Calculated properties

Calculations on BiMgO3 [R3] with r²SCAN yield an elastic shear modulus of 58.7 GPa, an E of 152 GPa, a transverse contraction ratio of 0.29, a ρ_calc of 7.41 g/cc, a hydrostatic bulk modulus of 122 GPa and a universal anisotropy index A^U of 0.27.
With r²SCAN, we obtain for Cr2SeS2 [Immm] an elastic shear modulus of 48.9 GPa, an E of 122 GPa, a transverse contraction ratio of 0.25, a ρ_calc of 4.32 g/cc, a hydrostatic bulk modulus of 79.5 GPa and a universal anisotropy index A^U of 0.96.
Experimentally, YAl (Cmcm) has a density of 3.921 g/cm³ (X-ray density). With r²SCAN, we obtain for YAl [Pm-3m] an elastic shear modulus of 38.2 GPa, an E of 96.1 GPa, a transverse contraction ratio of 0.26, a ρ_calc of 4.12 g/cc, a hydrostatic bulk modulus of 66.2 GPa and a universal anisotropy index A^U of 3.8.
Calculations on Fe6GaGe [P4/mmm] with r²SCAN yield an elastic shear modulus of 68.3 GPa, an E of 179 GPa, a transverse contraction ratio of 0.31, a ρ_calc of 8.18 g/cc, a hydrostatic bulk modulus of 160 GPa and a universal anisotropy index A^U of 2.3.
Calculations on ScPtCuAl [F-43m] with r²SCAN yield an elastic shear modulus of 41.2 GPa, an E of 113 GPa, a transverse contraction ratio of 0.37, a ρ_calc of 8.93 g/cc, a hydrostatic bulk modulus of 145 GPa and a universal anisotropy index A^U of 0.67.
Calculations on Ag2PdGaF6 [P-1] with r²SCAN yield an elastic shear modulus of 20.1 GPa, an E of 54.9 GPa, a transverse contraction ratio of 0.37, a ρ_calc of 6.36 g/cc, a hydrostatic bulk modulus of 66.1 GPa and a universal anisotropy index A^U of 2.0.
Calculations on Hf2Fe2Si2C [C2/m] with r²SCAN yield an elastic shear modulus of 117 GPa, an E of 285 GPa, a transverse contraction ratio of 0.21, a ρ_calc of 9.62 g/cc, a hydrostatic bulk modulus of 165 GPa and a universal anisotropy index A^U of 0.33.
Calculations on MgTi2FeIr2Ga2 [P-4m2] with r²SCAN yield an elastic shear modulus of 67.7 GPa, an E of 179 GPa, a transverse contraction ratio of 0.32, a ρ_calc of 10.1 g/cc, a hydrostatic bulk modulus of 170 GPa and a universal anisotropy index A^U of 2.5.
Calculations on C4H12BrP [P6_3mc] with r2SCAN+rVV10 yield an elastic shear modulus of 1.4 GPa, an E of 4.0 GPa, a transverse contraction ratio of 0.41, a ρ_calc of 1.40 g/cc, a hydrostatic bulk modulus of 7.7 GPa and a universal anisotropy index A^U of 3.7.
With r²SCAN, we obtain for TiWB3 [Cmcm] an elastic shear modulus of 247 GPa, an E of 584 GPa, a transverse contraction ratio of 0.18, a ρ_calc of 9.51 g/cc, a hydrostatic bulk modulus of 304 GPa and a universal anisotropy index A^U of 0.12.
Calculations on YHfCu2 [P4/mmm] with r²SCAN yield an elastic shear modulus of 41.2 GPa, an E of 109 GPa, a transverse contraction ratio of 0.32, a ρ_calc of 8.75 g/cc, a hydrostatic bulk modulus of 101 GPa and a universal anisotropy index A^U of 0.27.
With r²SCAN, we obtain for Li2HfS3 [C2/m] an elastic shear modulus of 35.4 GPa, an E of 86.5 GPa, a transverse contraction ratio of 0.22, a ρ_calc of 4.49 g/cc, a hydrostatic bulk modulus of 51.1 GPa and a universal anisotropy index A^U of 0.34.